the aqueous cleavage of the Si-N bond of Si(NHSiH3)(NH2)2-NHSiH3 (a cluster model of silicon nitride) by HF with H3PO4, 3 further explicit waters, etchant at 1 mol/L, its parts already together, associative path
functional: ωB97M-V/SMD//B3LYP-D4
remark: this method missed its lab check
electronic energy of the adduct (third intermediate) referenced to the infinitely separated reactants: -182.1 kJ mol⁻¹
ΔE_elec of TS4 (Si–N cleavage) vs. separated reactants: -156.8 kJ mol⁻¹
electronic energy change from the isolated reactants to the product complex: -189.0 kJ mol⁻¹